1. Y6Rh2Al5InGe4 in Amm2: r²SCAN lattice constant a 8.489 Å, lattice constant b 12.06 Å, lattice constant c 7.042 Å, density 5.896 g/cm³, mean distance to the nearest neighbour 2.749 Å
2. OS₂Y₂ in P4/nmm, #129, using the Bi₂OS₂ cell parameters: r2SCAN+D3(BJ) mean electron effective mass 0.41 m_e
3. AgMg₄PdPt₂ in R-3m, #166: HISS computed band gap 0.00 eV
4. Mg₂NiO₄ in Cmmm, #65, using the Mg₂PdO₄ cell parameters: HSE mean distance to the nearest neighbour 1.961 Å, mean distance from the Ni site to its 6 nearest neighbours 1.905 Å
5. O₃RuTi in R3c, #161: GGA-PBEsol mean electron effective mass 0.88 m_e
6. AgHfMgY in P4mm, #99, using the MgHfZrAg cell parameters: revTPSS density of states within about 0.2 eV of the Fermi level 1.067 states/eV per atom, mean Fermi velocity 2.749 10⁵ m/s
7. Au₂SbSn in P4/mmm, #123, +1.6% strain applied along the [110] axis: r²SCAN volume 23.4 Å³/atom
8. NdSbSc in I4/mmm, #139: SevenNet-l3i5 (machine-learned potential) volume 27.6 Å³/atom
9. V2MoO6 in P-31m, on the lattice of Ta2MoO6: PBEsol+DMFT largest lasting moment of a d shell in the paramagnet 1.895 μB, largest instantaneous moment of a d shell 2.169 μB
10. As₂Ni₂Yb in I4/mmm, #139, (100)-plane biaxial strain: +1%: MS-B86bl density of states within about 0.2 eV of the Fermi level 0.470 states/eV per atom, energy relative to the unstrained cell 1.975 meV/atom, mean in-plane stress, positive in tension 2.173 GPa
11. Au2Co2TeO6 in C2/m, on the lattice of Ag2Co2TeO6: r2SCAN+rVV10 largest spin moment on one atom 2.655 μB
12. PSe₂V₂ in R-3m, #166: MACE-MPA-0 (machine-learned potential) (remark: doubtful: it includes the strain energy of another functional's geometry) formation energy -0.65 eV/atom
13. Ge₂Mo₅Ti in P-4m2, #115, at 8 GPa: GGA-PBEsol volume 14.3 Å³/atom
14. Cr₃Mo₂W₆ in C2/m, #12: GGA-PBEsol volume 14.5 Å³/atom
15. NpAu2Sn2 in I4/mmm: GGA-PBEsol (remark: not the ground state; doubtful) lattice constant a 4.448 Å, lattice constant c 11.55 Å
16. HfSe₆Sr₂Ti in P4mm, #99: GGA-PBEsol computed band gap 0.00 eV
17. GaHf₄Se₈ in F-43m, #216, using the Hf₄GaS₈ cell parameters: r²SCAN mean distance to the nearest neighbour 2.505 Å, mean distance from the Se site to its first shell of neighbours 2.610 Å
18. C₂H₄N₂S₂ in P2₁/c, #14: MN12-SX computed smallest direct gap 3.253 eV
19. Ag7Al in Fmmm: SG4 computed band gap 0.00 eV
20. Al₂SeTeZr₂ in P4mm, #99, (110)-plane biaxial strain: +1%: r²SCAN lattice constant a 4.545 Å, lattice constant c 6.419 Å, density 5.549 g/cm³, mean distance to the nearest neighbour 2.699 Å, shortest distance from Se to its first shell of neighbours 2.568 Å, longest distance from Se to its first shell of neighbours 3.257 Å
21. Ni₅Pd₅Ta₂ in Pmmm, #47, -1% strain applied along the [010] axis: r²SCAN density of states within about 0.4 eV of the Fermi level 0.742 states/eV per atom, energy relative to the unstrained cell 0.718 meV/atom, uniaxial stress, positive in tension -1.715 GPa
22. N₂OTaY in P4mm, #99, at 10 GPa: LAK hole mass (harmonic mean over directions) 0.473 m_e
23. TiMoNbO6 in P-31c: MACE-MPA-0 (machine-learned potential) (remark: not the ground state) bulk modulus 172 GPa
24. AgLiSi₂ in P-6m2, #187: MACE-MPA-0 (machine-learned potential) (remark: without LO-TO splitting) highest zone-center phonon frequency 585 cm-1
25. Al₂Cu₃Ni in Pmmm, #47: HSE (remark: without LO-TO splitting) highest zone-center phonon frequency 346 cm-1
26. Ba₂Mn₃O₂Sb₂ in I4/mmm, #139: PET-OMat-S (machine-learned potential) (remark: doubtful: it relaxed to a cell whose proportions differ from the given one's by over 8%; without LO-TO splitting) highest zone-center phonon frequency 306 cm-1
27. AlLaZn₃ in I4mm, #107, +1.6% strain applied along the [110] axis: HSE density of states within about 0.2 eV of the Fermi level 0.321 states/eV per atom
28. S₄SbSr in P-1, #2: HSE mean electron effective mass 0.45 m_e
29. O₆RuSnSr₂ in C2/m, #12: GGA-PBEsol density of states within about 0.2 eV of the Fermi level 0.487 states/eV per atom, spin polarisation near the Fermi level -99.18 %, largest spin moment on one atom 1.371 μB
30. HInNaSb in P6₃mc, #186: TPSSh computed smallest direct gap 1.408 eV
31. rhombohedral dibismuth triselenide, +0.5% strain applied along the [11-20] axis: r2SCAN+D3(BJ) energy relative to the unstrained cell 0.143 meV/atom, uniaxial stress, positive in tension 0.327 GPa
32. PS2 in C2/m: B3PW91 computed band gap 1.78 eV